First-principles data

We ran r2SCAN + Landauer transport on B at the Σ11 (113)[1-10] symmetric tilt grain boundary in bcc Mo (interstitial, 3.04 solute atoms per nm²) (remark: this method missed its lab check on pure metals' clean boundaries; may not be converged) and found that its specific resistance added to the clean boundary's is 0.074 fΩ m², its specific resistance is 0.932 fΩ m², its mean electron reflection probability is 53.2 % and its Landauer conductance per area is 0.5708 ×10¹⁵ S/m². We ran PBEsol + Landauer transport on N at the asymmetric 52.2° grain boundary (3 -4 0)/(2 -11 10) (Σ75) in fcc Cu (lowest arrangement found, 2.09 solute atoms per nm²) (remark: the same calculation in r2SCAN missed its lab check on pure metals' clean boundaries) and found that its specific resistance added to the clean boundary's is 0.207 fΩ m², its specific resistance is 0.402 fΩ m², its mean electron reflection probability is 32.0 % and its Landauer conductance per area is 0.7952 ×10¹⁵ S/m².